{"compound": "Ru2IrNi", "space_group": "P-6m2", "method": "PBEsol", "ρ × λ parallel to the c axis [10⁻¹⁶ Ω m²]": 6.394}